Computed values

* monoclinic HfO2 (P21/c), Si on Hf's site next to interstitial N, charge +2, spin 1/2, about C1 symmetry, nucleus: Hf with 7 O at 2.01 to 2.31 Å, 3.18 Å from the atom with the most spin: HSE06 (remark: the isotropic part lacks core polarization) ¹⁷⁷Hf Fermi contact hyperfine interaction 21.5 MHz, ¹⁷⁷Hf anisotropic hyperfine parameter b (A∥ = a + 2b) 2.79 MHz